At the PBE level, the S(N) defect (site 3 of 4) in Ga2AlN3 [No. 146] (16.7% S doping) shows a lattice parameter c of 16.39 angstrom, an average distance from the dopant site to its 4 nearest neighbors of 2.339 angstrom and a volumetric strain based on volume per atom of 13.97 %.
At the PBE+D3(BJ) level, the Te(Se) defect (site 2 of 3) in ordered GeS1.4Se0.6 [No. 156] (site fraction 1/12) (remark: doubtful) shows a lattice parameter c of 29.29 angstrom.
According to LDA, the Sn(Al) defect in aluminum antimonide [No. 119] (12.5% Sn doping, -1.5% biaxial strain in the (001) plane) (remark: doubtful) has a lattice parameter c of 6.353 angstrom.
According to PBEsol, mercury [No. 194] has a lattice parameter c of 5.409 angstrom and a ρ of 13.93 g/cc. When Hg (solid, R-3m) is measured, the density is 14.17 g/cm³ (solid at melting point).
At the r2SCAN level, the La(Ca) defect in CaFCl [No. 194] (site fraction 1/8) (remark: doubtful) shows a lattice parameter c of 8.253 angstrom, an average distance from the dopant site to its 3 nearest neighbors of 2.403 angstrom and a volumetric strain based on volume per atom of 2.271 %.
At the PBE level, As substituting for S in S [P3221] (1 in 27) shows a lattice parameter c of 4.416 angstrom, an average distance from the dopant site to its 2 nearest neighbors of 2.269 angstrom and a volumetric strain based on volume per atom of 2.824 %.
According to PBE, the Te(Sb) defect (site 1 of 4) in Ga5Al2As3Sb4 [No. 160] (25% Te doping) (remark: doubtful) has a lattice parameter c of 74.56 angstrom, an average distance from the dopant site to its 4 nearest neighbors of 2.824 angstrom and a volumetric strain based on volume per atom of 2.706 %.